Calculated properties

r2SCAN+SOC gives Mo8W2Ta (001) (C2/m, no. 12) (11.9 Å film) an E_vac − E_F of 4.0 eV.